Computed values

| formula | space group | system | functional | remark | result |
|---|---|---|---|---|---|
| monoclinic gallium(III) oxide | - | Al substituting for Ga next to an O-site vacancy, O site: 3-fold Ga coordination, mean distance 1.91 Å, Ga site: 6-fold O coordination, mean distance 2.00 Å, net moment 0 μB (q = +2) and 1 μB (q = +1), metastable geometry for q = +2 | DFT-HSE06 | one charge is never the lowest (negative U); the pair isn't bound at some charges; one vibration describes it poorly; the host also self-traps holes; such barriers missed their lab check, and real ones can be far lower | classical hole-capture energy barrier from the crossing of the configuration-coordinate curves, initial charge +1 0.48 eV |
| hexagonal gallium nitride | - | Be substituting for Ga next to a Ga-site vacancy, overall spin moment 2 μB when the defect charge is +2, 1 μB when it is +1 | HISS | the same atoms are lower as another defect; from an extrapolated curve; such barriers missed their lab check, and real ones can be far lower | classical electron-capture energy barrier from the crossing of the configuration-coordinate curves, initial charge +2 1.67 eV |
| 4H-silicon carbide | - | C self-interstitial next to the O interstitial, overall spin moment 1 μB when the defect charge is -1, 0 μB when it is -2 | DD-r²SCAN | such barriers missed their lab check, and real ones can be far lower | classical electron-capture energy barrier from the crossing of the configuration-coordinate curves, initial charge -1 0.10 eV; electron capture barrier from Marcus theory (initial charge state -1) 0.05 eV; Eb (Marcus), hole capture, q = -2 2.01 eV |
| beta-silicon nitride | - | Tc substituting for Si, overall spin moment 1 μB when the defect charge is 0, 0 μB when it is -1 | HISS | such barriers missed their lab check, and real ones can be far lower | classical electron-capture energy barrier from the crossing of the configuration-coordinate curves, initial charge 0 2.10 eV; electron capture barrier from Marcus theory (initial charge state 0) 2.01 eV |
| wurtzite aluminum nitride | P63mc, no. 186 | Au substituting for Al, overall spin moment 1 μB when the defect charge is -1, 0 μB when it is -2 | DFT-r2SCAN | the carrier changes its orbital on the way; such barriers missed their lab check, and real ones can be far lower | classical electron-capture energy barrier from the crossing of the configuration-coordinate curves, initial charge -1 1.59 eV; electron capture barrier from Marcus theory (initial charge state -1) 1.47 eV; Eb (Marcus), hole capture, q = -2 1.06 eV |
| monoclinic hafnia | - | Al substituting for Hf next to Al substituting for Hf, M_tot = 1 μ_B at q = -1, M_tot = 0 μ_B at q = -2, metastable state at q = -1 | DD-r²SCAN | one charge is never the lowest (negative U); the host also self-traps holes; from an extrapolated curve; such barriers missed their lab check, and real ones can be far lower | classical hole-capture energy barrier from the crossing of the configuration-coordinate curves, initial charge -2 0.03 eV; Eb (Marcus), hole capture, q = -2 0.01 eV |